{"formula": "gaseous LaBr2⁻", "case": "singlet, anion of: lanthanum dibromide", "xc": "r2SCAN-D4//ωB97X-D3(BJ)", "singlet–triplet electronic energy gap (ET − ES) [eV]": 0.10}
{"formula": "aqueous acid attack by H3O⁺ on cluster-modeled low-k organosilicate (Si(CH3)2(OH)-OSi(OH)3) with hydrolytic Si-O bond rupture", "case": "explicit solvation by 3 further H2O, 1 mol dm⁻³ etchant, by an associative mechanism", "xc": "PBE0-D3(BJ)/SMD//B3LYP-D4", "remark": "this method missed its lab check; in ωB97M-V/SMD it lies below a neighboring minimum, so is no barrier from that side; probably too high, as the hydronium must stay beside the bond", "activation free energy ΔG‡ from the isolated reactants to TS1 at 25 °C (H transfer with formation of the Si-O bond) [kJ mol⁻¹]": 86.3}
{"formula": "tBuCOOH adsorbed on Co(0001), with a full layer of H in fcc hollows", "case": "adsorbed without dissociation, 1.19/nm²", "xc": "r2SCAN+rVV10", "d_min(O_ads···Co_surf), nonbonded [Å]": 3.26}
{"formula": "alpha-aluminum", "case": "indium substitutional (In_Al)", "xc": "PBEsol", "remark": "this method missed its lab check", "change in defect formation energy at -1.5% volumetric strain under hydrostatic deformation [meV]": 74, "change in defect formation energy at +1.5% volumetric strain under hydrostatic deformation [meV]": -71, "formation energy shift under -2% in-plane biaxial strain on (111) [meV]": 112, "formation energy shift under +2% in-plane biaxial strain on (111) [meV]": -105, "formation energy relative to the unstrained crystal at -1% strain under [100] uniaxial stress [meV]": 16, "formation energy relative to the unstrained crystal at +1% strain under [100] uniaxial stress [meV]": -13}
{"formula": "Al2O3 bulk phase", "sg": "R-3c", "case": "etch reaction 1/2 Al2O3(s) + 3 Hacnac(g) → Al(acnac)3(g) + 1.5 H2O(g) (acnac = 4-iminopent-2-en-2-olate)", "xc": "ωB97M-V//r2SCAN+rVV10", "remark": "only r2SCAN+rVV10 has a lab check's verdict", "overall reaction energy per removed atom [eV]": 0.47}
{"formula": "B4 zinc oxide", "case": "silver substituting for zinc (Ag_Zn), net magnetization 1 μB (q = 0), 0 μB (q = -1)", "xc": "r2SCAN", "ΔQ in the one-dimensional configuration coordinate diagram (0/-1) [amu^½ Å]": 3.26, "largest atomic displacement between the 0 and -1 charge states [Å]": 0.23}
{"formula": "the gas-phase dissociation In(allyl)Me2 → InMe2 + allyl", "xc": "ωB97M-V//ωB97X-D3(BJ)", "remark": "not checked against measurements", "energy required to break the bond at T = 0 K [eV]": 2.09}
{"formula": "Ir(CH3C(O)CC(CH3)O)(CO)2 adsorbed on the Ir(111) surface", "xc": "RPBE//rev-vdW-DF2", "remark": "the same calculation in rev-vdW-DF2 missed its lab check", "formation energy (reference phases: Ir(s), CH4(g), H2O(g), H2(g)) [eV]": 10.09}